{"compound": "Sn2HgBi2 intermetallic", "space_group": "P-1", "system": "(001) face, film thickness 5.7 Å", "method": "optB86b-vdW", "work function [eV]": 4.4}